DFT results

At the DFT-PBEsol level, ordered AlP₀.₅As₀.₅ (space group P3m1) (-4.5% biaxial strain parallel to (112̄0)) shows a lattice constant a of 3.842 Å, a lattice constant c of 18.53 Å, a density of 3.231 g/cm³, a mean distance to the nearest neighbour of 2.348 Å, a shortest distance from P to its first shell of neighbours of 2.324 Å and a longest distance from P to its first shell of neighbours of 2.379 Å.

At the DFT-PBEsol level, Zr₂Sr₂P₃Cl₃ (space group Amm2) (at a pressure of 2 GPa) shows a calculated band gap of 0.00 eV.

At the DFT-PBEsol level, tetragonal CsAuCl3 perovskite (space group I4/mmm) (+2.4% uniaxial strain along [001], other dimensions held) (remark: doubtful) shows a static dielectric constant of 17.5.

According to LDA (VWN), ordered Zr₀.₅Ti₀.₅N (space group R3̄m) has a calculated band gap of 0.00 eV.

According to PBE+D3(BJ), ReMoS₂Se₂ (space group P6̄m2) (+1.2% biaxial strain parallel to (0001)) has a density of states within about 0.2 eV of the Fermi level of 0.444 states/eV per atom, an energy relative to the unstrained cell of 2.680 meV/atom and a mean in-plane stress, positive in tension of 1.950 GPa.

At the SCAN level, NaHTeO4 (space group P21/c) shows a mean electron effective mass of 0.55 electron masses.

According to optB88-vdW, germanium carbide (space group Pm) (+2% axial strain in the [100] direction) has a density of states within about 0.4 eV of the Fermi level of 0.232 states/eV per atom.

At the DFT-PBEsol level, GeZnTe₂ (space group I4/mcm) shows a density of states within about 0.2 eV of the Fermi level of 0.401 states/eV per atom.